With r2SCAN, we obtain for an extra Mg atom in amorphous SiO2 of low density (charge +2, mean over cells' lowest sites) (remark: the glass is a bond-switching model) a Bader effective charge of Mg, positive for electron loss of 1.79 e and a total magnetisation of 0 Bohr magnetons.
With r2SCAN, we obtain for substitutional Mg on the Ga site at the (0001) extrinsic stacking fault in GaN (space group P6_3mc, No. 186) (in the q = -1 charge state) a magnesium Bader net charge at the nearest site to the fault plane of 1.69 e, a d_min(Mg–X) at the site nearest the fault plane, X = any neighboring atom of 2.031 Å, a Bader charge on Mg in the bulk-like region far from the fault of 1.70 e and a Mg nearest-neighbour distance far from the fault plane of 2.034 Å.
Calculations on an extra Mg atom in organosilicate glass (SiCOH) with CH2 as a quarter of its bridges (charge +1, mean over cells' lowest sites) with r2SCAN (remark: the glass is a bond-switching model) yield a Bader effective charge of Mg, positive for electron loss of 1.07 e and a total magnetisation of 1 Bohr magnetons.
Calculations on an extra Mg atom in amorphous MgSiO3 (charge +2, mean over cells) with r2SCAN (remark: a learned potential made the glass) yield a Bader charge of magnesium (Mg) at the saddle point of the diffusion hop of 1.77 e, a total magnetization at the diffusion saddle point of 0 Bohr magnetons, a shortest interatomic distance to Mg at the migration transition state of 1.93 Å and an elastic strain energy of the glass network at the migration transition state of 3.65 eV.
With r2SCAN, we obtain for an extra Mg atom in amorphous SiO2 with one OH group to six Si (charge +2, mean over cells' lowest sites) (remark: the glass is a bond-switching model) a Bader effective charge of Mg, positive for electron loss of 1.79 e and a total magnetisation of 0 Bohr magnetons.
Calculations on a magnesium–oxygen divacancy (V_Mg–V_O) in rock-salt MgO (charge 0, atom: Mg with 6 O at 1.98 to 2.12 Å, 4.2 Å from the defect) with r2SCAN yield a ground-state partial charge on magnesium from Bader analysis of 1.66 e and a change in Mg Bader charge relative to the perfect crystal of -0.01 e.
With r2SCAN, we obtain for substitutional Mg on the Pt site at the (111) intrinsic stacking fault in Pt (space group Fm-3m, No. 225) a magnesium Bader net charge at the nearest site to the fault plane of 1.66 e, a d_min(Mg–X) at the site nearest the fault plane, X = any neighboring atom of 2.769 Å, a Bader charge on Mg in the bulk-like region far from the fault of 1.66 e, a Mg nearest-neighbour distance far from the fault plane of 2.761 Å and a relaxation volume far from the fault of -0.6 Å3.
With r2SCAN, we obtain for the Mg–Si complex (Mg_Zn–Si_Ga) in InGaZnO4 (space group P2/m, No. 10) (Ga and Zn ordered in rows, charge +1, atom: Mg with 5 O at 1.96 to 2.19 Å, part of the defect) a ground-state partial charge on magnesium from Bader analysis of 1.68 e.
With r2SCAN, we obtain for an extra Mg atom in amorphous Ru50Ta50 (relaxed from the largest voids, mean over sites) (remark: a learned potential made the glass) an atoms-in-molecules (AIM) charge on Mg in its relaxed site of 1.55 e, a V_Bader(Mg) at the energy minimum of 5.0 Å3, a magnetic moment of Mg at rest (not at a saddle point) of 0.0 Bohr magnetons and a d_NN of Mg at its relaxed site of 2.51 Å.
Calculations on Mg adatom on a free-standing 1H-NbS2 monolayer with a V_S2 column vacancy (top and bottom S of the same column missing) (at its adsorption site) with rev-vdW-DF2 yield a Bader effective charge of Mg, positive for electron loss of 1.31 e, a local magnetic moment on the Mg atom from Hirshfeld partitioning of 0.00 Bohr magnetons, a total magnetisation of 0 Bohr magnetons, a shortest Mg-S distance of 2.54 Å and a shortest Mg-Nb distance of 2.90 Å.
Calculations on cleavage fracture on a (111) plane decorated with Mg_Cu substitutional defects in Cu (space group Fm-3m, No. 225) (Mg at the cleaved surface after relaxation, Mg areal density 4.52 nm⁻², i.e. 1 per 4 in-plane primitive cells, uncharged cell, interlayer spacing 2.06 Å at the cut) with r2SCAN yield a QTAIM atomic charge q(Mg) of 1.41 e, a minimum Mg-Cu distance of 2.618 Å and a Mg height above the topmost host atom of 0.68 Å.
Calculations on interstitial Mg in amorphous BN with sp²-hybridized bonding (charge: 0, configurational average over supercells) with r2SCAN (remark: the glass is a bond-switching model) yield a Bader charge of magnesium (Mg) at the saddle point of the diffusion hop of 1.72 e, a total magnetization at the diffusion saddle point of 0 Bohr magnetons, a shortest interatomic distance to Mg at the migration transition state of 1.95 Å and an elastic strain energy of the glass network at the migration transition state of 2.78 eV.
With r2SCAN, we obtain for vacancy-mediated Mg diffusion in CoSi2 (space group Fm-3m, No. 225) (occupying the Si lattice site, associated with a missing Si atom) a Bader charge on Mg at the saddle point of 1.59 e, a m_Mg at the TS of 0.0 Bohr magnetons, a V_rel (saddle point) of 4.0 Å3, a closest Mg-Co contact in the saddle-point configuration of 2.44 Å and a closest Mg-Si contact in the saddle-point configuration of 2.67 Å.
With r2SCAN, we obtain for Mg_Ti in a-TiSi (site average) (remark: a learned potential made the glass) a Bader effective charge of Mg, positive for electron loss of 1.58 e, an atomic volume of Mg from Bader analysis of 5.7 Å3, a magnetic moment on Mg of 0.0 Bohr magnetons and a minimum interatomic distance to Mg of 2.65 Å.
With r2SCAN, we obtain for an additional Mg atom in organosilicate glass (SiCOH) containing one CH3 group for every three Si (charge: +2, configurational average over supercells) (remark: the glass is a bond-switching model) a Bader charge of magnesium (Mg) at the saddle point of the diffusion hop of 1.78 e, a total magnetization at the diffusion saddle point of 0 Bohr magnetons, a shortest interatomic distance to Mg at the migration transition state of 2.02 Å and an elastic strain energy of the glass network at the migration transition state of 2.42 eV.
Calculations on substitutional Mg on the B site at the (111) intrinsic stacking fault in BN (space group F-43m, No. 216) (in the q = -1 charge state) with r2SCAN yield a magnesium Bader net charge at the nearest site to the fault plane of 1.68 e, a d_min(Mg–X) at the site nearest the fault plane, X = any neighboring atom of 1.831 Å, a Bader charge on Mg in the bulk-like region far from the fault of 1.67 e and a Mg nearest-neighbour distance far from the fault plane of 1.82 Å.